Simulation summary

Within HSE06, Ga$_{2}$InAsSb$_{2}$ in #6 is found to have a calculated widest gap near the Fermi level of 0.224 eV and a calculated gap between filled and empty levels of 0.224 eV. Within LDA, the (110) surface of HfScP$_{2}$ in #141 (3.7 Å thick film) (remark: doubtful) is found to have a density of states within about 0.2 eV of the Fermi level of 0.512 states/eV per atom. Sn$_{2}$Pb$_{8}$SeS$_{5}$Te$_{4}$ in #38 was studied in PBEsol (remark: doubtful: the cell and its end members may not have kept one structure), where its energy of mixing from Pb4SnSe3Te2 and Pb4SnS3Te2 in the I4mm structure equals 3.734 meV/atom. Indium replacing silver (6-fold site) in Ag$_{5}$Y in #216 (on 1 of 20 sublattice sites) was studied in HSE06, where its density of states within about 0.4 eV of the Fermi level equals 0.403 states/eV per atom. An ultrathin sheet of MoTaSe$_{4}$ in #51 (layer count 4) was studied in r2SCAN+rVV10+SOC, where its work function equals 5.64 eV. Within r2SCAN, Cu2UP2 (11-20) in P-3m1, #164 (5.8 Å film) (remark: doubtful: the cell isn't fully relaxed) is found to have a density of states within about 0.2 eV of the Fermi level of 0.464 states/eV per atom, a spin polarisation near the Fermi level of 64.00 % and a largest spin moment on one atom of 2.293 μB. Within PET-MAD-S 1.6 (machine-learned potential), a neutral Zn vacancy in BaZn2AlGe in I4mm (25-atom cell, from the pure elements) is found to have a defect formation energy of 0.91 eV. The (110) surface of Fr2NiCl6 in Fm-3m (7.3 Å film) was studied in PET-MAD-S 1.6 (machine-learned potential), where its surface energy equals 0.19 J/m2. Within r2SCAN, Mg$_{2}$CaBa$_{3}$ in #123 is found to have a volume of 46.3 Å³/atom. Within r2SCAN+rVV10, a neutral Y vacancy in Sr2YAgSe4 in P2/m (32-atom cell, from the pure elements) (remark: doubtful: it includes the strain energy of another functional's geometry) is found to have a defect formation energy of 8.05 eV. yttrium(III) phosphate in #180 was studied in r2SCAN, where its calculated band gap equals 5.20 eV. As measured, YPO4 (I41/amd) has a band gap of 8.1 eV. Within mBEEF, the (10$\bar{1}$0) surface of GaPt$_{2}$Mg in #194 (11.0 Å thick film) is found to have a work function of 4.66 eV. Within SevenNet-0 (machine-learned potential), AuIrHf$_{4}$ in #123 (remark: without LO-TO splitting) is found to have a top optical phonon of 133 cm-1. A (110) film of RhCo (about 9 Å thick ({100} on the underlying cubic axes), with Al for the outermost Co) was studied in r2SCAN, where its density of states within about 0.2 eV of the Fermi level equals 0.759 states/eV per atom, its spin polarisation near the Fermi level equals -58.45 % and its largest spin moment on one atom equals 2.133 μB. cadmium monosulfide in #136 was studied in PBEsol, where its shear modulus (Hill average) equals 10.76 GPa, its Young's modulus (Hill average) equals 30.35 GPa, its elastic constant C11 equals 58.78 GPa, its elastic constant C12 equals 51.89 GPa, its elastic constant C13 equals 50.35 GPa and its elastic constant C33 equals 98.04 GPa. Experimentally, CdS (P63mc) has a shear modulus of 15 GPa and a Young's modulus of 45 GPa. A thin (110)-oriented layer of ZnMgTe$_{2}$ (t ≈ 11 Å, outermost Te atoms replaced with Se) was studied in PBEsol, where its electron affinity equals 3.83 eV.